DFT results

GGA-PBEsol run on Zr2Ta2WC5 (zirconium tantalum tungsten carbide) [C2/m, monoclinic], (100)-oriented surface, film 4.6 angstroms in thickness finished: calculated band gap = 0.00 eV
GGA-PBEsol run on Sr4Bi2Sb (strontium bismuth antimonide) [I-42d, tetragonal], V_Bi[0] center, cell size N_atoms = 28 finished: density of states within about 0.4 eV of the Fermi level = 0.443 states/eV per atom
HISS run on BaAg2BSe4(100) surface [I-42m, tetragonal], film 13.6 angstroms in thickness (remark: doubtful: it includes the strain energy of another functional's geometry) finished: surface energy = 0.40 J/m²
r2SCAN+D3(BJ) run on In4Ga2TeSe5 [P3m1, trigonal], Zn_Ga center (next to 1 In and 3 Se), on 1 of 6 sublattice sites (remark: doubtful) finished: net spin moment of the cell = 0.125 μB, largest spin moment on one atom = 0.016 μB